With HSE06 on r²SCAN geometries, we obtain for an O atom (bonded to 2 In and 2 Zn at 1.99 to 2.20 Å) in InGaZnO$_{4}$ in a low-density amorphous state at 4.75 g/cm³ (non-defective cell, melt-quench realization 5) (remark: such values missed their lab check; a learned potential made the glass) a ¹⁷O NMR quadrupolar coupling parameter C_Q of -2.67 MHz.

With LAK on r²SCAN geometries, we obtain for an O atom (bonded to 2 In and 1 Ga; 2.88 Å from the defect) at an O vacancy holding two H (charge 0; as two H on metals; the missing O was bonded to 3 In; nearest metals In at 2.0 Å, In at 2.2 Å, In at 2.3 Å, Ga at 3.0 Å and Zn at 3.1 Å) in amorphous In-Ga-Zn oxide (In:Ga:Zn = 4:2:3) (remark: such values missed their lab check; a learned potential made the glass) a ¹⁷O NMR quadrupolar coupling parameter C_Q of 4.20 MHz.

Calculations on an O atom (bonded to 3 In and 1 Zn; 2.55 Å from the defect) at interstitial H (charge +1; as a hydroxyl; nearest metals In at 2.5 Å, In at 2.7 Å, In at 2.7 Å, In at 2.9 Å and Ga at 2.9 Å) in amorphous 3:2:1 indium-gallium-zinc oxide with DFT-r2SCAN (remark: such values missed their lab check; a learned potential made the glass) yield a ¹⁷O NMR quadrupolar coupling parameter C_Q of 3.33 MHz and an asymmetry parameter of the nuclear quadrupole interaction of 0.34.

Calculations on an O atom (bonded to 1 In and 2 Ga at 1.83 to 2.16 Å) in amorphous In-Ga-Zn oxide (In:Ga:Zn = 1:2:1) (defect-free, quenched sample 3) with DFT-r2SCAN (remark: such values missed their lab check; a learned potential made the glass) yield a ¹⁷O NMR quadrupolar coupling parameter C_Q of 5.31 MHz and an asymmetry parameter of the nuclear quadrupole interaction of 0.45.

Calculations on an O atom (bonded to 3 In and 1 Ga; 3.62 Å from the defect) at an O vacancy holding one H (charge +1; as H on metal; the missing O was bonded to 3 In; nearest metals In at 2.0 Å, In at 2.3 Å, In at 2.5 Å, Zn at 3.6 Å and In at 3.7 Å) in amorphous 3:1:2 indium-gallium-zinc oxide with DFT-r2SCAN (remark: such values missed their lab check; a learned potential made the glass) yield a ¹⁷O NMR quadrupolar coupling parameter C_Q of 2.98 MHz and an asymmetry parameter of the nuclear quadrupole interaction of 0.49.

With HSE06 on r²SCAN geometries, we obtain for an O atom (bonded to 1 In, 2 Ga and 1 Zn at 1.91 to 2.20 Å) in amorphous In-Ga-Zn oxide (In:Ga:Zn = 1:3:2) (defect-free, quenched sample 5) (remark: such values missed their lab check; a learned potential made the glass) a ¹⁷O NMR quadrupolar coupling parameter C_Q of 2.54 MHz.

With LAK on r²SCAN geometries, we obtain for an O atom (bonded to 3 In and 1 Zn; 3.16 Å from the defect) at interstitial H (charge +1; as a hydroxyl; nearest metals Ga at 2.4 Å, In at 2.6 Å, In at 2.7 Å, In at 3.0 Å and Ga at 3.3 Å) in amorphous 2:2:1 indium-gallium-zinc oxide (remark: such values missed their lab check; a learned potential made the glass; includes a lasting rearrangement of the glass) a ¹⁷O NMR quadrupolar coupling parameter C_Q of -2.63 MHz.

Calculations on an O atom (bonded to 1 In and 2 Ga at 1.82 to 2.16 Å) (the higher in coupling of 2 such) in amorphous In-Ga oxide (In:Ga = 1:1) (defect-free, quenched sample 1) with DFT-r2SCAN (remark: such values missed their lab check; a learned potential made the glass) yield a ¹⁷O NMR quadrupolar coupling parameter C_Q of 5.57 MHz and an asymmetry parameter of the nuclear quadrupole interaction of 0.36.

Calculations on an O atom (bonded to 1 Ga and 2 Zn; to 1 In, 1 Ga and 2 Zn without the defect; 2.64 Å from the defect) at interstitial H (charge -1; as a hydroxyl; nearest metals In at 2.5 Å, Zn at 2.6 Å, Ga at 2.6 Å, In at 2.6 Å and In at 3.0 Å) in amorphous 2:1:1 indium-gallium-zinc oxide with DFT-r2SCAN (remark: such values missed their lab check; a learned potential made the glass; it may ionize in a larger cell; metals trap two of the electrons, and in HSE06 such forms are almost never as stable as charge +1; includes a lasting rearrangement of the glass) yield a ¹⁷O NMR quadrupolar coupling parameter C_Q of 4.92 MHz and an asymmetry parameter of the nuclear quadrupole interaction of 0.83.

Calculations on an O atom (of a hydroxyl; neighbours Zn at 1.98 Å (which has 4 O), In at 2.17 Å (5 O), Zn at 2.33 Å (5 O); H at 0.996 Å; 1.0 Å from the defect) at interstitial H (charge +1; as a hydroxyl; nearest metals Zn at 2.5 Å, In at 2.6 Å, Zn at 2.6 Å, Zn at 2.6 Å and Zn at 2.6 Å) in indium zinc oxide (amorphous, 1 In per 3 Zn) with LAK on r²SCAN geometries (remark: such values missed their lab check; a learned potential made the glass) yield a ¹⁷O NMR quadrupolar coupling parameter C_Q of -4.97 MHz and an asymmetry parameter of the nuclear quadrupole interaction of 0.57.

Calculations on an O atom (bonded to 4 In; 3.12 Å from the defect) at interstitial H (charge -1; as H on metal; nearest metals In at 1.8 Å, In at 2.0 Å, In at 2.9 Å, In at 2.9 Å and In at 3.0 Å) in indium zinc oxide (amorphous, 1 In per 1 Zn) with HSE06 on r²SCAN geometries (remark: such values missed their lab check; a learned potential made the glass; usually not the lowest form at this charge) yield a ¹⁷O NMR quadrupolar coupling parameter C_Q of -2.69 MHz.

With r²SCAN with semicore states, we obtain for an O atom (bonded to 2 In and 1 Ga at 1.83 to 2.10 Å) in amorphous 3:1:1 indium-gallium-zinc oxide (non-defective cell, melt-quench realization 3) (remark: such values missed their lab check; a learned potential made the glass) a ¹⁷O NMR quadrupolar coupling parameter C_Q of 4.06 MHz.